First-principles data

HSE06 on r2SCAN geometries predicts that an O atom (neighbours Ga at 1.85 Å (which has 3 O), Ga at 1.88 Å (4 O), In at 2.27 Å (5 O); 2.92 Å from the defect) at an O vacancy (charge +1; the missing O was bonded to 2 Ga and 1 Zn; nearest metals Ga at 1.7 Å, Ga at 1.9 Å, Zn at 2.3 Å, Ga at 3.6 Å and In at 3.8 Å) in amorphous InGaZnO4 of low density (4.75 g/cm³) (remark: a learned potential made the glass; this form is never the stable one in HSE06) has a net s spin on the atom (in its PAW sphere) of 0.006 electrons and a net p spin on the atom (in its PAW sphere) of 0.049 electrons.